When In on Al's site near the interface of Al2O3 on As-terminated In0.5Ga0.5As(001) (0.2 Å into the amorphous Al2O3 from interface 1, the upper As-terminated (001) face of In0.5Ga0.5As against Al2O3, at a site bonded to 1 As + 4 O) is calculated with HSE06 (remark: one site in one model; shallow levels aren't counted; includes a wider rearrangement of the stack), the stable defect charge at EF − EV = 0, with EV that of In0.5Ga0.5As is 0.00 e and the thermodynamically stable charge state at EF = E_CBM in In0.5Ga0.5As is -1 e.